Simulation summary

- orthorhombic ordered Hf0.5Ti0.5O2 (No. 26), -1.5% (100) biaxial strain: DFT (PBEsol) lowest q = 0 optical phonon frequency ν_opt (minus sign if imaginary) 40.54 cm^-1, ⟨ε∞⟩ 3.737, isotropically averaged refractive index n(λ → ∞) 1.933 [lab value: Hf0.5Ti0.5O2 (orthorhombic, Pbcn): refractive index 2.08 (film, at 550 nm, as deposited, XPS Hf:Ti 0.48:0.52)]
- orthorhombic ordered WGe0.2Si1.8 (No. 44): DFT (PBEsol) DOS within ~0.4 eV of EF 0.142 states/eV per atom
- trigonal Ga3P2As (No. 156): DFT (PBE) aggregate shear-wave velocity VS 3.285 km/s, ΘD (elastic) 387.8 K
- scheelite-type thorium orthogermanate, under biaxial strain of +1.5% in the (001) plane, other dimensions fixed: r2SCAN meta-GGA (remark: doubtful) hole eff. mass (directional harmonic avg.) 1.748 m_0
- MnBi2Te4, sheet: DFT (PBE) unit-cell parameter a 4.341 Å, mean NN distance 3.003 Å, separation of the outermost nuclei along the surface normal 10.89 Å
- monoclinic titanium gallium aluminum phosphide TiGa2AlP4 (No. 6): PET-OMat-S (machine-learned potential) lowest q = 0 optical phonon frequency ν_opt (minus sign if imaginary) 64.76 cm^-1
- Mn2Ir4HgGe (R-3m), +3% biaxial strain in the (0001) plane: DFT-LDA computed bandgap energy 0.00 eV
- monoclinic sodium silver chloride Na2Ag3Cl5 (No. 12), -3% (100) biaxial strain: SevenNet-l3i5 (machine-learned potential) average volume per atom 22.1 A^3/atom
- Ga5Al3Se8 (P3m1): PBE+D3(BJ) unit-cell parameter a 3.760 Å, length of lattice vector c 32.07 Å, ρ 4.488 g/cm3, mean NN distance 2.468 Å, shortest Al–neighbor distance in the first coordination shell 2.458 Å, maximum first-shell Al–neighbour separation r_max 2.496 Å
- monoclinic cobalt monoaluminide (No. 8), under biaxial strain of +2% in the (010) plane, other dimensions fixed: DFT (PBEsol) computed bandgap energy 0.00 eV [lab value: unstrained CoAl (Pm-3m): band gap 0 eV (metallic, no gap)]
- GdRu2Ge2 (I4/mmm): WC DOS within ~0.2 eV of EF 0.537 states/eV per atom, spin polarisation of the electronic states near the Fermi level -2.66 %, maximum local spin moment 7.187 μB
- Ga2PAs (P3m1), -1% biaxial strain in the (10-10) plane: GFN1-xTB (tight binding) (remark: without LO-TO splitting) highest phonon wavenumber at q = 0 (without LO–TO splitting) 311 cm^-1
- tetragonal intermetallic MnFePt3Ni3 (No. 115), +3% (001) biaxial strain: DFT (PBE) average volume per atom 13.6 A^3/atom
- cubic magnesium phosphide Mg3P (No. 221): DFT (PBEsol) incompressibility 53 GPa
- trigonal ZrTe2O8 (No. 164): r2SCAN meta-GGA (remark: doubtful: it includes the strain energy of another functional's geometry) heat of formation -1.58 eV atom⁻¹
- wurtzite aluminium nitride, +2% strain applied along the [0001] axis: PBE+D2 computed bandgap energy 4.06 eV [lab value: unstrained AlN (2H, P63mc): band gap 6.2 eV (direct)]